r²SCAN on HSE06 geometries run on ZnO (zinc oxide), substitutional technetium on the zinc site, charge +2, spin 1/2, about Cs symmetry, nucleus: Tc with 5 O at 1.84 to 2.15 Å, part of the defect and with the most spin (remark: transition-metal guests' couplings missed their lab check; the ground state is unsure; the orbital term is left out, and may be large) finished: A_iso(⁹⁹Tc) = -338 MHz, technetium-99 anisotropic hyperfine coupling b (A∥ = a + 2b) = -122 MHz